[the RPA on two polymorphs (on r2SCAN's orbitals)] IrB [I41md]: random-phase approximation (RPA) energy referenced to the alternative crystal structure = 17 meV per atom